Calculations on the (F_O + N_O) complex in cubic yttrium oxide (charge-state-specific ground-state geometry) with DD-r2SCAN (remark: the supercell may bias an open shell's anisotropy; not checked against measurements) yield a P_min (q = +1, E_F at VBM), lowest principal value of the elastic dipole tensor P_ij (P > 0 for expansion) of 1.9 eV, an elastic dipole tensor, middle principal component, q = +1, E_F at VBM, positive if the defect expands the lattice of 3.8 eV and a P_1 in the +1 charge state for E_F = E_v (elastic dipole principal values ordered P_1 ≥ P_2 ≥ P_3, positive for dilatation of the crystal) of 5.9 eV.
Calculations on Fe_Ga in IGZO in P2/m, #10 (cation-ordered structure, lowest-energy configuration for each charge state) with HSE06 (remark: the supercell may bias an open shell's anisotropy; not checked against measurements) yield a lowest principal value of the force dipole tensor at defect charge q = 0 (positive when it dilates the crystal) of 1.2 eV, an intermediate eigenvalue of the elastic dipole tensor in charge state 0 (positive for lattice expansion) of 1.6 eV and a largest principal value of the elastic dipole tensor in charge state 0 (positive for lattice expansion) of 2.0 eV.
Calculations on Ni_Si in disilicon dinitride oxide in Cmc21, #36 (charge-state-specific ground-state geometry) with HSE06 (remark: the spin is unsure; the supercell may bias an open shell's anisotropy; not checked against measurements) yield a lowest principal value of the force dipole tensor at defect charge q = 0 (positive when it dilates the crystal) of 4.1 eV, an intermediate eigenvalue of the elastic dipole tensor in charge state 0 (positive for lattice expansion) of 6.5 eV and a largest principal value of the elastic dipole tensor in charge state 0 (positive for lattice expansion) of 9.1 eV.
With DD-r2SCAN, we obtain for N on O's site next to Si on Hf's site in HfO2 in Pca21 (in its lowest form at each charge) (remark: not checked against measurements) a P_min (q = -1, E_F at VBM), lowest principal value of the elastic dipole tensor P_ij (P > 0 for expansion) of -2.8 eV, an elastic dipole tensor, middle principal component, q = -1, E_F at VBM, positive if the defect expands the lattice of 5.8 eV and a P_1 in the -1 charge state for E_F = E_v (elastic dipole principal values ordered P_1 ≥ P_2 ≥ P_3, positive for dilatation of the crystal) of 13.6 eV.
With r²SCAN, we obtain for the (Sn_Si + V_Si) complex in 4H-silicon carbide in P63mc, #186 (at the lowest point of the migration energy curve) (remark: a rival form or path lies close; the supercell may bias an open shell's anisotropy; not checked against measurements) a lowest principal value of the force dipole tensor at defect charge q = 0 (positive when it dilates the crystal) of -17.1 eV, an intermediate eigenvalue of the elastic dipole tensor in charge state 0 (positive for lattice expansion) of 1.7 eV and a largest principal value of the elastic dipole tensor in charge state 0 (positive for lattice expansion) of 12.6 eV.
With r²SCAN, we obtain for Cd_C in carbon in Fd-3m, #227 (charge-state-specific ground-state geometry) a P_min (q = -1, E_F at VBM), lowest principal value of the elastic dipole tensor P_ij (P > 0 for expansion) of 36.1 eV, an elastic dipole tensor, middle principal component, q = -1, E_F at VBM, positive if the defect expands the lattice of 48.7 eV and a P_1 in the -1 charge state for E_F = E_v (elastic dipole principal values ordered P_1 ≥ P_2 ≥ P_3, positive for dilatation of the crystal) of 48.7 eV.
With DD-r2SCAN, we obtain for Si_i in alpha-quartz silica (charge-state-specific ground-state geometry) (remark: a doubtful state; depends on the cell's size; not checked against measurements) a P_min (q = +4, E_F at VBM), lowest principal value of the elastic dipole tensor P_ij (P > 0 for expansion) of -3.1 eV, an elastic dipole tensor, middle principal component, q = +4, E_F at VBM, positive if the defect expands the lattice of 0.6 eV and a P_1 in the +4 charge state for E_F = E_v (elastic dipole principal values ordered P_1 ≥ P_2 ≥ P_3, positive for dilatation of the crystal) of 4.1 eV.
Calculations on V_Si in zinc-blende SiGe (ordered alloy, ground-state structure in each charge state) with r²SCAN (remark: not checked against measurements) yield a P_min (q = +1, E_F at VBM), lowest principal value of the elastic dipole tensor P_ij (P > 0 for expansion) of -6.6 eV, an elastic dipole tensor, middle principal component, q = +1, E_F at VBM, positive if the defect expands the lattice of -5.9 eV and a P_1 in the +1 charge state for E_F = E_v (elastic dipole principal values ordered P_1 ≥ P_2 ≥ P_3, positive for dilatation of the crystal) of 0.2 eV.
With HSE06, we obtain for the (V_Al + V_O) complex in α-alumina in R-3c, #167 (charge-state-specific ground-state geometry) (remark: not checked against measurements) a P_min (q = -1, E_F at VBM), lowest principal value of the elastic dipole tensor P_ij (P > 0 for expansion) of 2.3 eV, an elastic dipole tensor, middle principal component, q = -1, E_F at VBM, positive if the defect expands the lattice of 5.8 eV and a P_1 in the -1 charge state for E_F = E_v (elastic dipole principal values ordered P_1 ≥ P_2 ≥ P_3, positive for dilatation of the crystal) of 13.9 eV.
With r²SCAN, we obtain for F_O in rhombohedral lanthanum aluminate (charge-state-specific ground-state geometry) (remark: rough, as the host's stress is far from linear; not checked against measurements) a P_min (q = +1, E_F at VBM), lowest principal value of the elastic dipole tensor P_ij (P > 0 for expansion) of 0.8 eV, an elastic dipole tensor, middle principal component, q = +1, E_F at VBM, positive if the defect expands the lattice of 1.3 eV and a P_1 in the +1 charge state for E_F = E_v (elastic dipole principal values ordered P_1 ≥ P_2 ≥ P_3, positive for dilatation of the crystal) of 1.3 eV.
Calculations on Y on Ga's site next to a vacancy of Ga in zinc-blende GaAs in F-43m (in the lowest form on its migration path) with HSE06 (remark: the same calculation in r2SCAN missed its lab check) yield a P_min (q = -3, E_F at VBM), lowest principal value of the elastic dipole tensor P_ij (P > 0 for expansion) of -5.0 eV, an elastic dipole tensor, middle principal component, q = -3, E_F at VBM, positive if the defect expands the lattice of 2.9 eV and a P_1 in the -3 charge state for E_F = E_v (elastic dipole principal values ordered P_1 ≥ P_2 ≥ P_3, positive for dilatation of the crystal) of 3.6 eV.
With DD-r2SCAN, we obtain for N_i in wurtzite aluminum nitride (charge-state-specific ground-state geometry) (remark: not checked against measurements) a lowest principal value of the force dipole tensor at defect charge q = 0 (positive when it dilates the crystal) of 11.8 eV, an intermediate eigenvalue of the elastic dipole tensor in charge state 0 (positive for lattice expansion) of 12.0 eV and a largest principal value of the elastic dipole tensor in charge state 0 (positive for lattice expansion) of 21.1 eV.
Calculations on Li_i in quartz-type germanium dioxide (at the lowest point of the migration energy curve) with r²SCAN (remark: not checked against measurements) yield a P_min (q = +1, E_F at VBM), lowest principal value of the elastic dipole tensor P_ij (P > 0 for expansion) of 1.3 eV, an elastic dipole tensor, middle principal component, q = +1, E_F at VBM, positive if the defect expands the lattice of 1.8 eV and a P_1 in the +1 charge state for E_F = E_v (elastic dipole principal values ordered P_1 ≥ P_2 ≥ P_3, positive for dilatation of the crystal) of 2.1 eV.
With HSE06, we obtain for the (Ga_Si + F_i) complex in diamond cubic silicon (charge-state-specific ground-state geometry) a lowest principal value of the force dipole tensor at defect charge q = 0 (positive when it dilates the crystal) of 6.6 eV, an intermediate eigenvalue of the elastic dipole tensor in charge state 0 (positive for lattice expansion) of 6.8 eV and a largest principal value of the elastic dipole tensor in charge state 0 (positive for lattice expansion) of 17.8 eV.
Calculations on the (W_Hf + H_i) complex in HZO in Pc, #7 (ordered alloy, ground-state structure in each charge state) with DD-r2SCAN (remark: the supercell may bias an open shell's anisotropy; not checked against measurements) yield a lowest principal value of the force dipole tensor at defect charge q = 0 (positive when it dilates the crystal) of -4.6 eV, an intermediate eigenvalue of the elastic dipole tensor in charge state 0 (positive for lattice expansion) of -2.4 eV and a largest principal value of the elastic dipole tensor in charge state 0 (positive for lattice expansion) of -0.2 eV.
With RPBE, we obtain for Sn on Ni's site in MnP-type NiSi in Pnma (remark: not checked against measurements) an algebraically smallest eigenvalue of P_ij, the elastic dipole tensor (positive if the crystal expands) of 13.6 eV, a middle principal value of the elastic dipole tensor P_ij (positive = expands the crystal) of 18.7 eV and an elastic dipole tensor, max. principal value (> 0 for expansion) of 21.0 eV.
Calculations on interstitial H next to interstitial O in bixbyite In2O3 in Ia-3 (in its lowest form at each charge) with HSE06 (remark: the pair may not be bound; the supercell may bias an open shell's anisotropy; not checked against measurements) yield a P_min (q = +2, E_F at VBM), lowest principal value of the elastic dipole tensor P_ij (P > 0 for expansion) of 11.6 eV, an elastic dipole tensor, middle principal component, q = +2, E_F at VBM, positive if the defect expands the lattice of 14.6 eV and a P_1 in the +2 charge state for E_F = E_v (elastic dipole principal values ordered P_1 ≥ P_2 ≥ P_3, positive for dilatation of the crystal) of 19.2 eV.
With DD-r2SCAN, we obtain for Pb_Zr in monoclinic zirconia in P21/c, #14 (charge-state-specific ground-state geometry) (remark: not checked against measurements) a lowest principal value of the force dipole tensor at defect charge q = 0 (positive when it dilates the crystal) of 2.8 eV, an intermediate eigenvalue of the elastic dipole tensor in charge state 0 (positive for lattice expansion) of 4.8 eV and a largest principal value of the elastic dipole tensor in charge state 0 (positive for lattice expansion) of 6.1 eV.
Calculations on the (Al_La + F_O) complex in A-lanthanum oxide (charge-state-specific ground-state geometry) with DD-r2SCAN (remark: the supercell may bias an open shell's anisotropy; unreliable, as a carrier is only weakly bound; not checked against measurements) yield a lowest principal value of the force dipole tensor at defect charge q = 0 (positive when it dilates the crystal) of -8.8 eV, an intermediate eigenvalue of the elastic dipole tensor in charge state 0 (positive for lattice expansion) of -6.5 eV and a largest principal value of the elastic dipole tensor in charge state 0 (positive for lattice expansion) of 1.3 eV.
Calculations on Pd_i in wurtzite gallium nitride (at the lowest point of the migration energy curve) with r²SCAN (remark: a rival form or path lies close; the supercell may bias an open shell's anisotropy; not checked against measurements) yield a P_min (q = +2, E_F at VBM), lowest principal value of the elastic dipole tensor P_ij (P > 0 for expansion) of 20.5 eV, an elastic dipole tensor, middle principal component, q = +2, E_F at VBM, positive if the defect expands the lattice of 24.3 eV and a P_1 in the +2 charge state for E_F = E_v (elastic dipole principal values ordered P_1 ≥ P_2 ≥ P_3, positive for dilatation of the crystal) of 26.0 eV.
Calculations on the (Si_Mo + V_Mo) complex in molybdenum in Im-3m, #229 (at the lowest point of the migration energy curve) with r²SCAN (remark: a rival form or path lies close; the same calculation in PBEsol missed its lab check) yield an algebraically smallest eigenvalue of P_ij, the elastic dipole tensor (positive if the crystal expands) of -15.2 eV, a middle principal value of the elastic dipole tensor P_ij (positive = expands the crystal) of -15.2 eV and an elastic dipole tensor, max. principal value (> 0 for expansion) of -14.9 eV.
Calculations on Se_O in beta-gallium oxide (charge-state-specific ground-state geometry) with r²SCAN (remark: not checked against measurements) yield a P_min (q = +2, E_F at VBM), lowest principal value of the elastic dipole tensor P_ij (P > 0 for expansion) of 6.0 eV, an elastic dipole tensor, middle principal component, q = +2, E_F at VBM, positive if the defect expands the lattice of 18.4 eV and a P_1 in the +2 charge state for E_F = E_v (elastic dipole principal values ordered P_1 ≥ P_2 ≥ P_3, positive for dilatation of the crystal) of 24.4 eV.
With PBEsol, we obtain for Mn on Co's site in B20 CoSi in P213 (remark: not checked against measurements) an algebraically smallest eigenvalue of P_ij, the elastic dipole tensor (positive if the crystal expands) of 1.7 eV, a middle principal value of the elastic dipole tensor P_ij (positive = expands the crystal) of 2.9 eV and an elastic dipole tensor, max. principal value (> 0 for expansion) of 2.9 eV.
With PBEsol, we obtain for interstitial Cr in wurtzite ZnO in P63mc (in the lowest form on its migration path) (remark: the supercell may bias an open shell's anisotropy; not checked against measurements) a P_min (q = +3, E_F at VBM), lowest principal value of the elastic dipole tensor P_ij (P > 0 for expansion) of 10.9 eV, an elastic dipole tensor, middle principal component, q = +3, E_F at VBM, positive if the defect expands the lattice of 17.8 eV and a P_1 in the +3 charge state for E_F = E_v (elastic dipole principal values ordered P_1 ≥ P_2 ≥ P_3, positive for dilatation of the crystal) of 17.8 eV.
Calculations on the (Al_Mg + H_i) complex in periclase (magnesium oxide) (charge-state-specific ground-state geometry) with HSE06 (remark: the pair may not be bound; not checked against measurements) yield a P_min (q = +2, E_F at VBM), lowest principal value of the elastic dipole tensor P_ij (P > 0 for expansion) of -1.3 eV, an elastic dipole tensor, middle principal component, q = +2, E_F at VBM, positive if the defect expands the lattice of 5.0 eV and a P_1 in the +2 charge state for E_F = E_v (elastic dipole principal values ordered P_1 ≥ P_2 ≥ P_3, positive for dilatation of the crystal) of 5.0 eV.
With r²SCAN, we obtain for the (Mg_Si + O_N) complex in beta-silicon nitride (charge-state-specific ground-state geometry) (remark: the supercell may bias an open shell's anisotropy; not checked against measurements) a lowest principal value of the force dipole tensor at defect charge q = 0 (positive when it dilates the crystal) of 10.0 eV, an intermediate eigenvalue of the elastic dipole tensor in charge state 0 (positive for lattice expansion) of 12.2 eV and a largest principal value of the elastic dipole tensor in charge state 0 (positive for lattice expansion) of 14.7 eV.
Calculations on Cr_Al in L12 scandium trialuminide in Pm-3m, #221 with RPBE (remark: not checked against measurements) yield an algebraically smallest eigenvalue of P_ij, the elastic dipole tensor (positive if the crystal expands) of 0.6 eV, a middle principal value of the elastic dipole tensor P_ij (positive = expands the crystal) of 0.6 eV and an elastic dipole tensor, max. principal value (> 0 for expansion) of 1.0 eV.
Calculations on the (N_P + O_P) complex in zinc-blende gallium phosphide in F-43m, #216 (charge-state-specific ground-state geometry) with r²SCAN (remark: not checked against measurements) yield a P_min (q = -1, E_F at VBM), lowest principal value of the elastic dipole tensor P_ij (P > 0 for expansion) of -26.7 eV, an elastic dipole tensor, middle principal component, q = -1, E_F at VBM, positive if the defect expands the lattice of -21.8 eV and a P_1 in the -1 charge state for E_F = E_v (elastic dipole principal values ordered P_1 ≥ P_2 ≥ P_3, positive for dilatation of the crystal) of -9.4 eV.
With HSE06, we obtain for the (Al_Sn + V_O) complex in rutile tin dioxide in P42/mnm, #136 (charge-state-specific ground-state geometry) (remark: the supercell may bias an open shell's anisotropy; not checked against measurements) a P_min (q = +2, E_F at VBM), lowest principal value of the elastic dipole tensor P_ij (P > 0 for expansion) of -21.0 eV, an elastic dipole tensor, middle principal component, q = +2, E_F at VBM, positive if the defect expands the lattice of -6.3 eV and a P_1 in the +2 charge state for E_F = E_v (elastic dipole principal values ordered P_1 ≥ P_2 ≥ P_3, positive for dilatation of the crystal) of 8.7 eV.
With r²SCAN, we obtain for the (F_O + V_Hf) complex in hafnon (hafnium silicate) (charge-state-specific ground-state geometry) (remark: not checked against measurements) a P_min (q = -1, E_F at VBM), lowest principal value of the elastic dipole tensor P_ij (P > 0 for expansion) of -1.7 eV, an elastic dipole tensor, middle principal component, q = -1, E_F at VBM, positive if the defect expands the lattice of 8.1 eV and a P_1 in the -1 charge state for E_F = E_v (elastic dipole principal values ordered P_1 ≥ P_2 ≥ P_3, positive for dilatation of the crystal) of 14.7 eV.
Calculations on N_i in hcp titanium (at the lowest point of the migration energy curve) with PBEsol (remark: this method missed its lab check) yield an algebraically smallest eigenvalue of P_ij, the elastic dipole tensor (positive if the crystal expands) of 3.1 eV, a middle principal value of the elastic dipole tensor P_ij (positive = expands the crystal) of 3.1 eV and an elastic dipole tensor, max. principal value (> 0 for expansion) of 4.6 eV.